Formula & Symmetry & Case & Theory & Remark & Result \\
\hline
RuFrF$_{6}$(11$\bar{2}$0) & R$\bar{3}$m, no. 166 & 8.1 Å thick film & DFT-PBEsol & - & maximum local spin moment 1.708 Bohr magnetons \\
AlRb$_{6}$Sb$_{3}$ & P2$_{1}$/m, no. 11 & neutral antimony vacancy (8-fold site), 40-atom cell, chemical potentials of the pure elements & r2SCAN+D4 & doubtful: it includes the strain energy of another functional's geometry & energy of formation 2.8 eV \\
HgMnK$_{2}$Cl$_{6}$(110) & P$\bar{1}$, no. 2 & 14.4 Å thick film & DFT-PBEsol & not the ground state & surface energy σ 0.1 J m-2 \\
Ru$_{6}$NbTi & P4/mmm, no. 123 & neutral ruthenium vacancy (next to 4 Nb and 8 Ru), 32-atom cell, chemical potentials of the pure elements & DFT-HSE06 & doubtful: it includes the strain energy of another functional's geometry & energy of formation 2.3 eV \\
scandium(III) telluride & C2/m, no. 12 & neutral tellurium interstitial, 30-atom supercell & r2SCANh+SOC & - & computed largest E$_{g}$ near the Fermi energy 0.721 eV; computed energy of the lowest unoccupied state relative to the highest occupied state 0.721 eV \\
MoSi2-type PdTi$_{2}$ & I4/mmm, no. 139 & manganese dopant on a titanium site, on 1 of 18 sublattice sites & DFT-PBEsol & - & DOS near E$_{F}$ (about ±0.4 eV) 0.854 states/eV per atom; DOS spin polarization near E$_{F}$ 5.70 %; maximum local spin moment 2.957 Bohr magnetons \\
SnGe$_{4}$S$_{2}$Se$_{3}$(11$\bar{2}$0) & R3m, no. 160 & 7.8 Å thick film & HISS & doubtful: the cells may differ in a second way, such as a distortion that only some of them made, so their differences needn't come from the stated change & computed band gap 1.5 eV \\
GaFe$_{4}$Ti$_{3}$(110) & P4/mmm, no. 123 & 4.1 Å thick film & PBEsol+SOC & doubtful & work function Φ 4.3 eV \\